Calculations on the gas-phase ion-pair formation e⁻ + BF3(thf) → BF3⁻ + THF⁺ + e⁻ (thf: tetrahydrofuran) with B2GP-PLYP-D3(BJ)//ωB97X-D3(BJ) (remark: not checked against measurements) yield an E_th (thermochemical, 0 K) of 10.63 eV.
Calculations on the gas-phase dissociative electron attachment e⁻ + GaMe2(OiPr) → GaMe2 + OiPr⁻ with B2GP-PLYP-D3(BJ)//ωB97X-D3(BJ) (remark: not checked against measurements) yield an E_th (thermochemical, 0 K) of 2.45 eV.
Calculations on the gas-phase electron-impact dissociative ionization e + GeF(OH)3 → Ge(OH)3⁺ + F + 2e with r2SCAN-D4//ωB97X-D3(BJ) (remark: not checked against measurements) yield an E_th (thermochemical, 0 K) of 13.14 eV.
With PBE0-D3(BJ)//ωB97X-D3(BJ), we obtain for the gas-phase dissociative electron attachment e⁻ + Si(OH)3(OEt) → Si(OH)2(OEt)⁻ + OH (remark: not checked against measurements) an E_th (thermochemical, 0 K) of 4.37 eV.
With ωB97M-V//ωB97X-D3(BJ), we obtain for the electron-induced fragmentation of a free SnCl3(O2CH) molecule into SnCl3 + O2CH⁺ + 2e⁻ with the ion in a rearranged structure (remark: not checked against measurements) an E_th (thermochemical, 0 K) of 11.10 eV.
With PBE0-D3(BJ)//ωB97X-D3(BJ), we obtain for the gas-phase dissociative electron attachment e⁻ + ZnCl(hfac) → ZnCl⁻ + hfac (hfac: hexafluoroacetylacetonato) (remark: not checked against measurements) an E_th (thermochemical, 0 K) of 2.11 eV.
With PBE0-D3(BJ)//ωB97X-D3(BJ), we obtain for the dissociative attachment process e + AlH2(OH2) → H⁻ + AlH(OH2) in the gas phase (remark: not checked against measurements; a structure keeps a stray imaginary mode) an E_th (thermochemical, 0 K) of 1.75 eV.
Calculations on the gas-phase dissociative ionization e⁻ + BH(NEt2) → BH + NEt2⁺ (rearranged) + 2 e⁻ with CCSD(T)//ωB97X-D3(BJ) (remark: not checked against measurements) yield an E_th (thermochemical, 0 K) of 9.61 eV.